We ran rev-vdW-DF2 on the reaction SiH2I* → SiHI* + H* on Si-terminated Mo3Si(110) and found that its Si-H distance in the transition state (breaking bond) is 2.01 Å, its magnitude of the transition state's imaginary frequency (rigid slab) is 431 cm-1, its net Bader charge on the adsorbate in the transition state is -0.36 e and its zero-point correction to the forward barrier is -0.07 eV.
When SiHBr3_ads → SiBr3_ads + H_ads on silicon-terminated tetragonal MoSi2(112) is calculated with rev-vdW-DF2, the Si-H distance in the transition state (breaking bond) is 1.57 Å, the magnitude of the transition state's imaginary frequency (rigid slab) is 107 cm-1, the net Bader charge on the adsorbate in the transition state is -0.29 e and the zero-point correction to the forward barrier is -0.07 eV.
When SiH4* → SiH3* + H* on acac-precovered Rh(111) (1.9 acac/nm²) (1.57 nm² cell, acac: acetylacetonate) is calculated with rev-vdW-DF2 (remark: the saddle is mainly another motion than the bond's breaking), the Si-H distance in the transition state (breaking bond) is 1.57 Å, the magnitude of the transition state's imaginary frequency (rigid slab) is 65 cm-1, the net Bader charge on the adsorbate in the transition state is 0.12 e and the zero-point correction to the forward barrier is 0.01 eV.
When Si3H8* ⟶ SiH3SiHSiH3* + H* at the Ni-terminated (100) facet of δ-phase Ni2Si (lattice constants b < a < c) is calculated with rev-vdW-DF2 (remark: the barrier may be too low, as DFT didn't follow the whole path; it probably has a faster way to split), the Si-H distance in the transition state (breaking bond) is 2.59 Å, the magnitude of the transition state's imaginary frequency (rigid slab) is 331 cm-1, the net Bader charge on the adsorbate in the transition state is -0.06 e and the zero-point correction to the forward barrier is -0.06 eV.